Simulation summary

At the DFT (r2SCAN) level, NaScS2 (space group R-3m) shows a frequency of the softest of the zone-centre optic and cell-doubling modes calculated with r2SCAN of 65 cm-1.

At the DFT (r2SCAN) level, LiCuSe (space group P4/nmm) (element: Cu) shows a frequency of the softest of the zone-centre optic and cell-doubling modes calculated with r2SCAN of 36 cm-1.

According to DFT (r2SCAN), Cu2HgSnTe4 (space group I-42m) (element: Cu) has a frequency of the softest of the zone-centre optic and cell-doubling modes calculated with r2SCAN of 28 cm-1.

According to DFT (r2SCAN), K2SrZnBi2 (space group R-3m) (element: Sr) has a frequency of the softest of the zone-centre optic and cell-doubling modes calculated with r2SCAN of 17 cm-1.

At the DFT (r2SCAN) level, KCuSe (space group P63/mmc) (element: Cu) shows a frequency of the softest of the zone-centre optic and cell-doubling modes calculated with r2SCAN of 34 cm-1.

According to DFT (r2SCAN), NaAcPo2 (space group R-3m) (element: Na) has a frequency of the softest of the zone-centre optic and cell-doubling modes calculated with r2SCAN of 21 cm-1.

At the DFT (r2SCAN) level, Ag2GaTe2Br (space group I-4m2) (element: Ag) shows a frequency of the softest of the zone-centre optic and cell-doubling modes calculated with r2SCAN of 15 cm-1.